Simulation summary

compound; symmetry; functional; remark; theoretical energy gap [eV]
Ba2SrGa2As4; C2/m; HSE06 hybrid DFT; -; 0.43
triclinic C₈H₁₄F₂O₅; P-1; HSE06 hybrid DFT; -; 7.61
monoclinic Sr₃InO; C2/m; HSE06 hybrid DFT; -; 0.00
LaTaVGe2; I-4m2; r2SCAN meta-GGA; -; 0.00
monoclinic Tl₃Tb₂DyTe₆; C2/m; HSE06 hybrid DFT; 4f levels left out; 0.94
triclinic C₂₆H₃₂N₂NiO₂S₄; P-1; HSE06 hybrid DFT; -; 3.32
trigonal KTlRhF₆; P312; HSE06 hybrid DFT; -; 0.85
monoclinic Rb₃Pr₂AcTe₆; C2/m; HSE06 hybrid DFT; 4f levels left out; 2.13
tetragonal TlPb₂BrF₄; P4/mmm; HSE06 hybrid DFT; -; 3.81
Np(SO4)2; C2/m; HSE06 hybrid DFT; -; 3.35
monoclinic Rb₂LiNp₂S₆; C2/m; HSE06 hybrid DFT; -; 0.99
monoclinic Ba₂ZnF₇; C2/c; HSE06 hybrid DFT; -; 0.00
ZnMn2O8; P-3; r²SCAN+rVV10; -; 1.80
tetragonal TlBa₂Nb₃O₁₀; P4/mmm; HSE06 hybrid DFT; -; 2.82
triclinic ZnHPO₄·H₂O; P-1; HSE06 hybrid DFT; -; 6.35
monoclinic Cs₂KFe(CN)₆ (dicesium potassium hexacyanoferrate(III)); P2₁/c; HSE06 hybrid DFT; -; 3.15
MgMnF4; Cmmm; HSE06 hybrid DFT; -; 5.11
K2Ga3; I4/mmm; HSE06 hybrid DFT; -; 0.72
hexagonal Rb₃ScSi₂O₇; P6₃/mmc; HSE06 hybrid DFT; -; 5.48
trigonal Cs₂RbSb₂Br₉; P-3m1; HSE06 hybrid DFT; -; 2.38
Ca8Ag2Bi; C2/m; r2SCAN meta-GGA; -; 0.00
tetragonal RbMnP; P4/nmm; HSE06 hybrid DFT; -; 1.94
monoclinic Ca₅PuN₄; C2/m; HSE06 hybrid DFT; -; 0.88
cubic YbAg₂Sn; Fm-3m; r2SCAN meta-GGA; -; 0.00
orthorhombic Ta₃Cr₈Si₈; Pnma; HSE06 hybrid DFT; -; 0.00
tetragonal Y₂RhGa; P4/mmm; r2SCAN meta-GGA; -; 0.00
rhombohedral KCdAsO₄; R-3; HSE06 hybrid DFT; -; 4.15
FePtSnO6; P42nm; r²SCAN+U; -; 0.00
monoclinic Tm₅(BO₃)₂F₉; C2/c; HSE06 hybrid DFT; 4f levels left out; 8.14
tetragonal ThSiSe; I4/mmm; HSE06 hybrid DFT; -; 0.00
Na5IrO6; C2/m; HSE06 hybrid DFT; -; 0.76
rhombohedral Li₄Sc₃US₈; R-3m; r2SCAN meta-GGA; -; 0.00